First-principles data

Q: What does optB88-vdW give for IrNiSi2 [Pmn2_1, #31]?
A: The ΔHf is -0.55 eV/atom.

Q: What does HSE06 hybrid DFT give for Pb4Cd2Se5Te [P-3m1, #164] ((0001) in-plane biaxial strain of -0.75%)?
A: The volume is 27.8 A^3/atom.

Task: estimate the MACE-MPA-0 (machine-learned potential) result for SrZrTeO6 [P312].
Answer: elastic stiffness c44 32.84 GPa, ν_VRH 0.293, aggregate compressional wave velocity VP 5.360 km s⁻¹, transverse sound velocity vt of the polycrystalline aggregate 2.898 km s⁻¹ and Debye characteristic temperature from elastic data 385.6 K

Task: estimate the r2SCAN meta-GGA result for LaSbS2F2 [Pmn2_1, #31] (+2.25% biaxial strain parallel to (001), zero out-of-plane strain) (remark: doubtful: two programs disagree under PBEsol).
Answer: shortest bond length from La to its first coordination sphere 2.362 Å

Task: estimate the GAM result for CsLiI2 [P4/nmm, #129] (uniaxial strain ε = +1.5% along [001]).
Answer: direction-averaged optical dielectric constant 3.005, n_avg (long-wavelength limit, mean over directions) 1.734 and extraordinary minus ordinary refractive index -0.036

Task: estimate the HSE06 hybrid DFT result for CaYPd4Mg2 [P-6m2, #187].
Answer: D(E) averaged from about 0.2 eV below to about 0.2 eV above EF 0.402 states/eV per atom

Task: estimate the DFT (PBEsol) result for In2Ga2P3Sb [Cmm2, #35] (remark: without LO-TO splitting).
Answer: highest optical phonon frequency at Γ 320 cm⁻¹

Task: estimate the OFR2 result for Sn3PbO8 [Pm, #6] (remark: doubtful: it includes the strain energy of another functional's geometry).
Answer: alloy formation enthalpy from the Pnma parent compounds PbO2 and SnO2 10.68 meV per atom

Task: estimate the DFT (PBEsol) result for InGa4P5 [R3m, #160] (uniaxial strain ε = +2% along [0001]).
Answer: strain energy per atom 3.866 meV per atom and σ (uniaxial, tension positive) 2.931 GPa

Task: estimate the DFT (PBEsol) result for CuNbAl2 [P4/mmm, #123].
Answer: elastic stiffness c13 95.57 GPa, elastic stiffness c33 248.6 GPa, elastic stiffness c44 101.2 GPa, ν_VRH 0.241, aggregate compressional wave velocity VP 6.714 km s⁻¹ and transverse sound velocity vt of the polycrystalline aggregate 3.921 km s⁻¹

Q: What does GW (G0W0@PBE) give for NaCdCl3 [Pm-3m]?
A: The theoretical minimum direct band gap is 4.897 eV.

Q: What does r2SCAN meta-GGA give for LaTi2Ga2 [I4/mmm, #139]?
A: The D(E) averaged from about 0.2 eV below to about 0.2 eV above EF is 0.795 states/eV per atom, the spin polarization near EF is 7.83 %, the maximum atom-resolved spin moment is 0.969 μB, the ħω_p (directional average) is 3.648 eV, the ħω_p,ab is 3.240 eV and the ωp ∥ c is 4.350 eV.

Q: What does r2SCAN meta-GGA give for YNi3ZnAl [P2/m, #10]?
A: The D(E) averaged from about 0.2 eV below to about 0.2 eV above EF is 0.647 states/eV per atom, the ħω_p (directional average) is 4.824 eV and the direction-averaged ρλ is 11.09 10⁻¹⁶ Ω m².

Task: estimate the r2SCAN meta-GGA result for orthorhombic palladium monosilicide ((100) in-plane biaxial strain of -3.6%).
Answer: lowest ω_opt(Γ) (< 0 if imaginary) 91.50 cm⁻¹

Q: What does r2SCAN meta-GGA give for GaRhF6 [R-3, #148]?
A: The ρ_calc is 5.130 g/cc, the mean nearest-neighbour (NN) spacing is 1.904 Å, the lattice parameter a is 4.899 Å, the unit cell dimension c is 13.39 Å and the mean bond length between the Ga site and its 6 nearest neighbours is 1.892 Å.

Task: estimate the PET-OMat-S+D3(BJ) (machine-learned potential) result for Cs2AuCl [Cmcm, #63] (+2.4% biaxial strain parallel to (001), zero out-of-plane strain).
Answer: strain energy per atom 4.103 meV per atom and mean biaxial stress (tension positive) 0.624 GPa